Simulation summary

formula; method; remark; grain boundary energy [J/m2]
the Σ99 (771)[1-10] symmetric tilt grain boundary in fcc Ir; PBEsol; the same calculation in r2SCAN missed its lab check; 1.476
Σ5 (210)[001] STGB in fcc Cu; RPBE; the same calculation in r2SCAN missed its lab check; 0.813
Σ53 (6-41)[11-2] symmetric tilt grain boundary in bcc Mo; PBEsol; the same calculation in r2SCAN missed its lab check; 2.154